DFT results

r2SCAN+rVV10 gives BuSH adsorbed on amorphous SiO2 with 4.1 OH per nm² (coverage 0.69 per nm², intact) (remark: one small patch, and a learned potential made the glass; the surface is metastable, as it has a lower form) a shortest O-H···S hydrogen bond length, from surface H to acceptor S of 2.18 angstrom.
r2SCAN+rVV10 gives HF adsorbed on amorphous Si3N4 with 4.3 F and 4.3 NH per nm² (coverage 0.86 per nm², intact) (remark: one small patch, and a learned potential made the glass; the surface is metastable, as it has a lower form) a shortest F-H···N hydrogen bond length, from adsorbate H to acceptor N of 1.68 angstrom and a largest Δd(F-H) on adsorption of 0.047 angstrom.
r2SCAN+rVV10 gives HCl adsorbed on F-terminated Si(100)-(2×1) with one F per dimer atom (coverage 0.85 per nm², intact) a shortest Cl-H···F hydrogen bond length, from adsorbate H to acceptor F of 1.95 angstrom and a largest Δd(Cl-H) on adsorption of 0.008 angstrom.